Calculated properties

F-43m BeTe(100) on F-43m CuBr(100), fit 2 by HSE06 (remark: not checked against measurements) => VBM of BeTe relative to CuBr 0.16 eV, CBM of BeTe relative to CuBr 0.36 eV
NbB deposited on AlGaN2(000-1) by r2SCAN with HSE06 band edges (remark: this method failed its lab check) => n-type barrier height 0.92 eV, p-type barrier height 3.27 eV
WSe2(0001) (P63/mmc)/LaGaO3(110) (Pnma) heterostructure by r2SCAN+rVV10 with HSE06 band edges => VBM of WSe2 relative to LaGaO3 2.13 eV, CBM of WSe2 relative to LaGaO3 -1.96 eV
Cmcm InBr(111) on P-3m1 Hf2N2S(0001) by r2SCAN+rVV10 => W_sep 0.55 J/m2, d_min (film–substrate) 2.38 angstrom, interfacial dipole -0.49 eV
RhPb deposited on diamond(110) by r2SCAN with HSE06 band edges (remark: this method failed its lab check) => n-type barrier height 4.27 eV, p-type barrier height 1.02 eV
Os3Fe deposited on ZrO2 by r2SCAN (remark: a learned potential made the glass; this method failed a lab check: effective work function on HfO₂) => effective metal work function 4.515 eV
BaO(100) (Fm-3m) with a Cu3Au(100) (Pm-3m) overlayer by r2SCAN+rVV10 (remark: this method failed a lab check: work of separation) => W_sep 0.97 J/m2
TmIn3(110) (Pm-3m)/Al6Ge5(10-11) (R-3c) interface by r2SCAN+rVV10 with HSE06 band edges (remark: this method failed a lab check: a barrier's change between two metals on one substrate; 4f levels left out) => n-type barrier height 0.48 eV, p-type barrier height 0.33 eV
CdZnTe2(100) (P-4m2) [zincblende (110)]/InSb(110) (F-43m) heterostructure by r2SCAN+rVV10 (remark: not checked against measurements) => VBM of CdZnTe2 relative to InSb -0.59 eV, CBM of CdZnTe2 relative to InSb 0.64 eV
ZnS(110) (F-43m)/CuGaSe2(110) (I-42d) heterostructure by r2SCAN+rVV10 with dielectric-dependent hybrid r2SCAN band edges => VBM of ZnS relative to CuGaSe2 -1.62 eV
crystalline AlTc on amorphous Al2O3 with 4.5 O/nm² between them by r2SCAN (remark: a learned potential made the glass) => Φm,vac (separated metal slab) 4.889 eV, unrelaxed work of separation 2.606 J/m2
CuI(110) (F-43m)/CuInTe2(110) (I-42d) heterostructure by HSE06 (remark: not checked against measurements) => VBM of CuI relative to CuInTe2 -0.40 eV, CBM of CuI relative to CuInTe2 1.32 eV
β-Ga0.75Al1.25O3/β-Ga1.5Al0.5O3 heterostructure on a (001) β-Ga1.5Al0.5O3 substrate by a dielectric-dependent hybrid with spin–orbit coupling (remark: this method failed a lab check: barrier for holes) => VBM of β-Ga0.75Al1.25O3 relative to β-Ga1.5Al0.5O3 -0.185 eV
Y5Si3 deposited on Si(100), with Pd segregation by r2SCAN with HSE06 band edges (remark: this method failed its lab check) => n-type barrier height 0.17 eV, p-type barrier height 0.95 eV
Sr4As2O(001) (I4/mmm) with a TiSi2(010) (Cmcm) overlayer by r2SCAN+rVV10 (remark: this method failed a lab check: work of separation) => W_sep 1.28 J/m2
Co2MnGe(100) (Fm-3m) with a Co(10-10) (P63/mmc) overlayer by r2SCAN+rVV10 => W_sep 4.47 J/m2, d_min (film–substrate) 2.15 angstrom, contact potential difference V_CPD 0.54 eV